DFT results

r2SCAN+rVV10//rev-vdW-DF2 predicts that the reaction SiO* → O* + Si* on Si-terminated Mo3Si(110) precovered with 11.8 O per nm² (1.35 nm² cell) (remark: the same calculation in rev-vdW-DF2 missed its lab check on clean surfaces' barriers; the layer has a lower arrangement that the search missed; the barrier may be too high, as the path starts above the reactants' lowest state; the saddle has no imaginary mode on a rigid slab; the surface itself rearranges; the layer rearranges into a higher form than its reference, and a lower one may exist; any barrier to entering the layer is left out) has an energy of the transition state relative to the gas-phase reactant of -1.45 eV. HSE06 ΔSCF on r2SCAN geometries gives the As–H complex (As_{Te}–H_{i}) in CdTe (charge 0, atom: Te with 4 Cd at 2.78 to 2.86 Å, 3.8 Å from the defect) (remark: such values missed their lab check, which had only other elements) a core-level Te 3d binding-energy shift (relative to the perfect crystal) of 0.14 eV. HSE06 on r2SCAN geometries gives a Zn atom (bonded to 4 O at 1.94 to 2.08 Å) in In-Ga-Zn oxide (amorphous, 5:1:3 metal atomic ratio) (no defects, quench #5) (remark: such values missed their lab check; a learned potential made the glass) a quadrupole coupling C_Q of ⁶⁷Zn of 40.7 MHz. rev-vdW-DF2 gives gallium replacing one silicon atom in the outermost layer of the (0001) surface of Ti5Si3 terminated by silicon and titanium (remark: this method missed its lab check on pure metals) a substitution energy (Ga taken from gaseous GaH3 minus 3/2 H2, Si returned to solid Si) of -0.82 eV and a segregation energy (from the like site 5.1 Å deep, negative if this site is favored) of -0.17 eV.